DFT results

Within PBEsol, tetragonal (P42/nmc) ZrO2 with Ni on 3.12% of the cation sites and compensating vacancies on 1.56% of the O sites (stress-free, one quasi-random Zr31NiO63 cell) (remark: the same calculation in r2SCAN+rVV10 missed its lab check) is found to have a mean static k value at fixed strain of 51.0, a smallest principal static relative permittivity, strain-clamped of 20.6, an intermediate principal value of the clamped static dielectric tensor of 62.8 and a highest principal static relative permittivity at constant strain of 69.6.

P21/c HfO2 with 18.8% of the cations replaced by Yb, charge-balanced by O vacancies at 4.69% site concentration (σ = 0, single SQS configuration, Hf26Yb6O61) was studied in r²SCAN+rVV10, where its mean static k value at fixed strain equals 16.4, its smallest principal static relative permittivity, strain-clamped equals 14.6, its intermediate principal value of the clamped static dielectric tensor equals 16.8 and its highest principal static relative permittivity at constant strain equals 17.8.

Within PBEsol, Sn-doped m-Hf0.5Zr0.5O2 (P21/c), 6.25 cat% Sn (epitaxial constraint: polar phase (001), biaxial strain +2%, orientation of lowest energy for this phase, 1 SQS, Hf15Zr15Sn2O64) (remark: not checked against measurements) is found to have a mean static k value at fixed strain of 19.2, a static out-of-plane κ at fixed strain, long and twofold axes in the film plane of 22.0, an ε∞ (mean) of 5.10, a smallest principal static relative permittivity, strain-clamped of 16.1, an intermediate principal value of the clamped static dielectric tensor of 19.5 and a highest principal static relative permittivity at constant strain of 22.1.

P21/c Hf0.5Zr0.5O2 with 6.25% of the cations replaced by La, charge-balanced by O vacancies at 1.56% site concentration (epitaxial constraint: polar phase (111), biaxial strain +2%, orientation of lowest energy for this phase, 1 SQS, Hf15Zr15La2O63) was studied in PBEsol (remark: not checked against measurements), where its mean static k value at fixed strain equals 21.3, its static permittivity normal to the film at fixed strain, with its long axis at about 55° to the film's normal, its twofold axis at about 55° to the film's normal and the normal within its obtuse angle equals 21.8, its ε∞ (mean) equals 5.26, its smallest principal static relative permittivity, strain-clamped equals 18.1, its intermediate principal value of the clamped static dielectric tensor equals 22.3 and its highest principal static relative permittivity at constant strain equals 23.6.

Within PBEsol, tetragonal (P42/nmc) HfO2 with Sc on 6.25% of the cation sites and compensating vacancies on 1.56% of the O sites (clamped to the polar phase's (001) plane at -2% biaxial strain, in its own lowest orientation, one quasi-random Hf30Sc2O63 cell) (remark: the same calculation in r2SCAN+rVV10 missed its lab check) is found to have a mean static k value at fixed strain of 46.1, a clamped out-of-plane static dielectric constant with the c axis lying in the film plane of 67.1, a smallest principal static relative permittivity, strain-clamped of 19.2, an intermediate principal value of the clamped static dielectric tensor of 50.1 and a highest principal static relative permittivity at constant strain of 69.0.

Within PBEsol, tetragonal (P42/nmc) HfO2 with Mn on 3.12% of the cation sites and compensating vacancies on 1.56% of the O sites (stress-free, one quasi-random Hf31MnO63 cell) (remark: the same calculation in r2SCAN+rVV10 missed its lab check; the tetragonal cell is distorted, and is tetragonal only on average; the cell is held, and may deform if free; linear only in small fields; functionals disagree widely) is found to have a mean static k value at fixed strain of 39.7, a smallest principal static relative permittivity, strain-clamped of 20.8, an intermediate principal value of the clamped static dielectric tensor of 44.2 and a highest principal static relative permittivity at constant strain of 54.1.

the monoclinic P21/c phase of ZrO2 with 1.56% uncompensated vacancies on the O sublattice (fully relaxed Zr32O63 supercell) was studied in r2SCAN (remark: not checked against measurements), where its mean static k value at fixed strain equals 20.1, its ε∞ (mean) equals 5.04, its smallest principal static relative permittivity, strain-clamped equals 16.4, its intermediate principal value of the clamped static dielectric tensor equals 21.0 and its highest principal static relative permittivity at constant strain equals 22.8.

Within r2SCAN, monoclinic (P21/c) HfO2 with Sr on 3.12% of the cation sites and compensating vacancies on 1.56% of the O sites (clamped to the polar phase's (111) plane at -1% biaxial strain, in its own lowest orientation, one quasi-random Hf31SrO63 cell) (remark: not checked against measurements; the monoclinic phase is strongly distorted) is found to have a mean static k value at fixed strain of 22.7, a low-frequency clamped dielectric constant normal to the film, long axis at about 55° and twofold axis at about 55° to the normal, normal within its acute angle of 20.5, an ε∞ (mean) of 4.49, a smallest principal static relative permittivity, strain-clamped of 15.4, an intermediate principal value of the clamped static dielectric tensor of 21.8 and a highest principal static relative permittivity at constant strain of 31.1.

Within r2SCAN, P42/nmc tetragonal Hf0.25Zr0.75O2 containing 6.25% germanium on the metal sites (σ = 0, single SQS configuration, Zr23Hf7Ge2O64) (remark: the same calculation in r2SCAN+rVV10 missed its lab check; the cell is held, and may deform if free) is found to have a mean static k value at fixed strain of 55.4, a smallest principal static relative permittivity, strain-clamped of 18.7, an intermediate principal value of the clamped static dielectric tensor of 64.3 and a highest principal static relative permittivity at constant strain of 83.2.

a (110)-oriented rock-salt MgO/BeO superlattice (7 and 1 cation planes in turn, stress-free, space group Pm, pseudocubic axes a ≤ b, single domain at 0 K and fixed strain) was studied in PBEsol (remark: not checked against measurements; r2SCAN+rVV10 misses the rise in permittivity seen in real (Be,Mg)O films), where its isotropic average of the static dielectric tensor equals 9.93, its ε⊥(ω = 0) normal to the layers equals 9.45, its static dielectric constant along a equals 9.71, its zero-frequency dielectric constant for E ∥ b equals 9.71 and its static k value in the c direction equals 10.4.

Within PBEsol, Hf0.5Zr0.5O2 in the tetragonal P42/nmc structure with Al replacing 6.25% of the cations, charge-balanced by vacancies on 1.56% of the O sites (epitaxial constraint: polar phase (111), biaxial strain +2%, orientation of lowest energy for this phase, 1 SQS, Hf15Zr15Al2O63) (remark: the same calculation in r2SCAN+rVV10 missed its lab check; the tetragonal cell is distorted, and is tetragonal only on average) is found to have a mean static k value at fixed strain of 43.8, a static relative permittivity perpendicular to the film plane, strain held fixed, 4-fold axis inclined about 55° to the normal of 37.7, a smallest principal static relative permittivity, strain-clamped of 19.5, an intermediate principal value of the clamped static dielectric tensor of 43.9 and a highest principal static relative permittivity at constant strain of 68.1.

Within PBEsol, Ti-doped m-HfO2 (P21/c), 3.12 cat% Ti (σ = 0, single SQS configuration, Hf31TiO64) is found to have a mean static k value at fixed strain of 18.9, a smallest principal static relative permittivity, strain-clamped of 15.3, an intermediate principal value of the clamped static dielectric tensor of 19.5 and a highest principal static relative permittivity at constant strain of 21.8.